ZnBeF4 (No. 152); DFT (PBE); formation energy: -2.73 eV/atom
LiLuO2 (No. 62); r2SCAN meta-GGA; formation energy: -3.17 eV/atom
Cs2O (No. 225); DFT (PBE); formation energy: -0.87 eV/atom [experiment: Cs2O (hexagonal, R-3m): formation enthalpy -346 kJ/mol, or -1.195 eV/atom (298 K)]
GeAs2O5 (No. 82); DFT (PBE); formation energy: -1.33 eV/atom
Th6ScHg3 (No. 186); r2SCAN meta-GGA; formation energy: -0.10 eV/atom
AgHgSI (No. 33); r²SCAN+rVV10; formation energy: -0.26 eV/atom
CsPaSe3 (No. 221); DFT (PBEsol); formation energy: -1.38 eV/atom
ScPt5Ge (No. 123); r2SCAN meta-GGA; formation energy: -0.88 eV/atom